Simulation summary

[LDA] AsZn (P-1): average DOS within approximately ±0.2 eV of the Fermi level = 0.057 states/eV per atom
[GAM] GeTi5 (Cmmm), lattice fixed to that of Ti5Sn: average DOS within approximately ±0.2 eV of the Fermi level = 1.400 states/eV per atom
[rVV10] W3Rh5 (Amm2) (remark: doubtful: the average over energy may be far from the value at the Fermi level itself, and can even change the other way): average DOS within approximately ±0.2 eV of the Fermi level = 0.883 states/eV per atom
[mBEEF] CNbZr2 (Cmcm), (010)-plane biaxial strain: +3%, cell clamped out of plane: average DOS within approximately ±0.2 eV of the Fermi level = 0.899 states/eV per atom
[LAK] YZr3N4 (Pm-3m): average DOS within approximately ±0.2 eV of the Fermi level = 0.289 states/eV per atom
[r2SCAN] VAl2 (Cmmm): average DOS within approximately ±0.2 eV of the Fermi level = 0.635 states/eV per atom, Drude plasma energy ħω_p averaged over directions = 3.839 eV, (ρλ)_avg over directions = 11.94 10⁻¹⁶ Ω m²
[HSE06] Pd2Si3 (P63/mmc), +1.2% [0001] uniaxial strain: average DOS within approximately ±0.2 eV of the Fermi level = 0.224 states/eV per atom
[WC] MoReV2 (F-43m), lattice fixed to that of V2MoCr: average DOS within approximately ±0.2 eV of the Fermi level = 0.467 states/eV per atom, average vF = 6.002 10⁵ m/s
[LDA] HfTe4Ti (P2/m), P = 1.5 GPa: average DOS within approximately ±0.2 eV of the Fermi level = 0.402 states/eV per atom
[r2SCAN+SOC] Al2CaSiSn (P3m1): average DOS within approximately ±0.2 eV of the Fermi level = 0.156 states/eV per atom
[r2SCAN-L] SSeSn2Te2 (P3m1), -2% (0001) biaxial strain: average DOS within approximately ±0.2 eV of the Fermi level = 0.254 states/eV per atom
[WC] CuTi3 (Pm-3n), lattice fixed to that of Ti3Pd (remark: doubtful: the average over energy may be far from the value at the Fermi level itself, and can even change the other way): average DOS within approximately ±0.2 eV of the Fermi level = 1.302 states/eV per atom
[PBEsol] V8Pd (I4/mmm), at 4.5 GPa: average DOS within approximately ±0.2 eV of the Fermi level = 1.001 states/eV per atom
[LDA] AuInMg (F-43m), lattice fixed to that of MgPtIn: average DOS within approximately ±0.2 eV of the Fermi level = 0.363 states/eV per atom, average vF = 11.36 10⁵ m/s
[LDA (VWN)] In2S2Te (R3m): average DOS within approximately ±0.2 eV of the Fermi level = 0.261 states/eV per atom
[vdW-DF3-opt2] Ag2Al2La (I4/mmm): average DOS within approximately ±0.2 eV of the Fermi level = 0.607 states/eV per atom
[LDA] rock salt HfN (Fm-3m), +1.6% uniaxial deformation along [111], cell otherwise fixed: average DOS within approximately ±0.2 eV of the Fermi level = 0.293 states/eV per atom, average vF = 11.11 10⁵ m/s, strain energy Es = 4.104 meV per atom, uniaxial stress (+ tensile, − compressive) = 7.358 GPa
[HSE06] IrMoO6Ru (P3m1), -0.5% (0001) biaxial strain: average DOS within approximately ±0.2 eV of the Fermi level = 0.159 states/eV per atom, degree of spin polarisation around EF = 18.51 %, largest local spin magnetic moment μ_spin = 1.401 μ_B, strain energy Es = 0.905 meV per atom, ⟨σ∥⟩ (tension positive) = -3.134 GPa
[PBEsol] IrNTi2 (R-3m): average DOS within approximately ±0.2 eV of the Fermi level = 0.697 states/eV per atom, average vF = 3.760 10⁵ m/s, shear modulus (VRH average) = 118.2 GPa, modulus of elasticity (Hill average) = 307.6 GPa, C11 = 466.5 GPa, C12 = 123.4 GPa
[vdW-DF2] VPt (P4/mmm), +4.5% biaxial strain in the (100) plane, other dimensions held: average DOS within approximately ±0.2 eV of the Fermi level = 1.113 states/eV per atom, average vF = 3.316 10⁵ m/s, strain energy Es = 80.58 meV per atom, ⟨σ∥⟩ (tension positive) = 16.60 GPa
[r2SCAN] W3Te (Pm-3n): average DOS within approximately ±0.2 eV of the Fermi level = 0.598 states/eV per atom
[PBEsol] CuNiRuTa (Pmmm): average DOS within approximately ±0.2 eV of the Fermi level = 0.237 states/eV per atom, average vF = 3.674 10⁵ m/s
[HSE06] CuZn2Si (Pmm2), on the lattice of CuZn2Al: average DOS within approximately ±0.2 eV of the Fermi level = 0.303 states/eV per atom
[HSE06] GaIr2Sc (Fm-3m), -2% (110) biaxial strain: average DOS within approximately ±0.2 eV of the Fermi level = 0.061 states/eV per atom, strain energy Es = 16.63 meV per atom, ⟨σ∥⟩ (tension positive) = -9.396 GPa
[SCAN] rock salt TeZn (Fm-3m): average DOS within approximately ±0.2 eV of the Fermi level = 0.489 states/eV per atom, average vF = 6.490 10⁵ m/s
[r2SCAN] MgZr2Sn (I4/mmm): average DOS within approximately ±0.2 eV of the Fermi level = 0.559 states/eV per atom, average vF = 4.509 10⁵ m/s, Drude plasma energy ħω_p averaged over directions = 3.998 eV, in-plane Drude plasma frequency = 4.596 eV, bare c-axis plasma frequency ωp,c = 2.393 eV, (ρλ)_avg over directions = 16.33 10⁻¹⁶ Ω m²
[HSE06] C3CrTiW (P3m1): average DOS within approximately ±0.2 eV of the Fermi level = 0.179 states/eV per atom, degree of spin polarisation around EF = 17.42 %, shear modulus (VRH average) = 164.8 GPa, modulus of elasticity (Hill average) = 415.5 GPa, C11 = 590.8 GPa, C12 = 147.5 GPa
[r2SCAN+rVV10] PtIrAl2 (I-4m2): average DOS within approximately ±0.2 eV of the Fermi level = 0.415 states/eV per atom, average vF = 5.503 10⁵ m/s, Drude plasma energy ħω_p averaged over directions = 5.436 eV, in-plane Drude plasma frequency = 5.668 eV, bare c-axis plasma frequency ωp,c = 4.938 eV, (ρλ)_avg over directions = 11.17 10⁻¹⁶ Ω m²
[LDA] In3O4I (P4/mmm): average DOS within approximately ±0.2 eV of the Fermi level = 0.166 states/eV per atom
[r2SCAN] IrPdGe (P-62m): average DOS within approximately ±0.2 eV of the Fermi level = 0.590 states/eV per atom
[PBEsol] Si7Sn3 (I-4m2), P = 0.5 GPa: average DOS within approximately ±0.2 eV of the Fermi level = 0.148 states/eV per atom
[HSE06] HfPt5 (Cmmm): average DOS within approximately ±0.2 eV of the Fermi level = 0.502 states/eV per atom, shear modulus (VRH average) = 90.37 GPa, modulus of elasticity (Hill average) = 241.8 GPa, νH = 0.338, longitudinal wave velocity of the polycrystalline aggregate = 4.270 km s⁻¹, isotropic aggregate VS = 2.113 km s⁻¹